Calculated properties

formula	space group	system	method	remark	local spin population from Voronoi analysis [electrons]
diamond cubic Si	Fd3̄m, no. 227	(Cᵢ + Sn_Si) complex, charge +1, spin 1/2, about Cs symmetry, nucleus: C with 3 Si at 1.78 to 1.83 Å, part of the defect and with the most spin	PBEsol on HSE06 geometries	sensitive to the k-mesh	0.184